Calculated properties

compound  symmetry  case  functional  remark  top optical phonon [cm⁻¹]
tetragonal Ag2CdGeTe4  I-42m  -  PBEsol  without LO-TO splitting  217
hexagonal potassium hafnium hydride K2HfH6  P-62m  -  PBEsol  without LO-TO splitting  1406
tetragonal Ti-Ag compound Ti2Ag  I4/mmm  -1.5% uniaxial strain parallel to [001]  r2SCAN  without LO-TO splitting  299
rhombohedral magnesium scandium selenide  R-3m  -  vdW-DF3-opt2  without LO-TO splitting  350
rhombohedral CdZn4S3Te2  R3m  under biaxial strain of -1.5% in the (11-20) plane  Stillinger-Weber (force field)  without LO-TO splitting  450
rhombohedral bismuth scandium aluminum oxide Bi2ScAlO6  R-3  -  PBEsol  without LO-TO splitting  686
Pd2CuSn4  R-3m  +3.6% shear strain between [0001] and [1-100]  PET-OMAD-S (machine-learned potential)  without LO-TO splitting  223
RbAgTiF6  P312  on the lattice of KAgTiF6  PBEsol  without LO-TO splitting  586